Computed values

Formula  Space group  Method  Remark  Result
intermetallic Nb2CoIrPt8  P-4m2  r²SCAN  doubtful: the run may have ended in a false, metastable or unconverged electronic or spin state  spin polarization ratio near the Fermi energy -43.63 %
intermetallic Ti5Nb  P6/mmm  HSE06  -  calculated VBM–CBM gap 0.00 eV